chlorinated monoclinic HfO2(-111), with 2.3 terminal Cl and 6.9 bridging Cl per nm², reaction Cl* + Hf(NMe2)4 → NMe2* + HfCl(NMe2)3 (Hf(NMe2)4 = tetrakis(dimethylamido)hafnium), 1.31 nm² cell; r²SCAN+rVV10 (remark: not checked against measurements; includes the strain of a crowded layer); reaction energy with the products still adsorbed, referenced to the separated reactants: -0.72 eV; overall energy change of reaction from isolated reactants to isolated products: -0.10 eV; desorption energy E_des of the gas-phase product: 0.62 eV
bare W(110), reaction MoOCl4 → MoOCl3* + Cl* at a full inhibitor layer of aniline (bound by aniline → C6H6N* + ½ H2; 2.7 per nm²), less one molecule per cell,, 1.48 nm² cell; optB88-vdW//r²SCAN+rVV10 (remark: not checked against measurements); reaction energy with the products still adsorbed, referenced to the separated reactants: -5.39 eV
amorphous Al2O3 film surface with an areal OH density of 7.2/nm², reaction O-H* + Hf(NMe2)4 → O-Hf(NMe2)3* + HNMe2 (Hf(NMe2)4 = tetrakis(dimethylamido)hafnium) at a full inhibitor layer of bis(dimethylamino)dimethylsilane (bound by SiMe2(NMe2)2 + H* → SiC4H12N* + C2H7N; 1.8 per nm²), simulation cell cross-section 1.11 nm²; HSE06-D3(BJ)//r²SCAN+rVV10 (remark: not checked against measurements; one patch of a glass that a learned potential made; the slab has a lower form; the top may be a constrained point on the way into the layer); transition-state level, with the zero of energy at the separated reactants: -0.28 eV
a-TiO2 (4.1 OH/nm²) bearing O-Ru(C6H6)(chd·H)* formed by O-H* + Ru(C6H6)(chd) → O-Ru(C6H6)(chd·H)*, H2 adsorbed, simulation cell cross-section 1.46 nm²; transition-state theory on r²SCAN+rVV10 (remark: not checked against measurements; one patch of a glass that a learned potential made); Arrhenius desorption activation energy of the intact molecule at 250 °C: 0.01 eV; log10 of the prefactor of molecular desorption in s⁻¹ at 250 °C: 12.9; 150 °C rate constant for desorption as the intact molecule, as log10(k/s⁻¹): 12.9; 250 °C rate constant for desorption as the intact molecule, as log10(k/s⁻¹): 12.9; 350 °C rate constant for desorption as the intact molecule, as log10(k/s⁻¹): 12.9; 450 °C rate constant for desorption as the intact molecule, as log10(k/s⁻¹): 12.9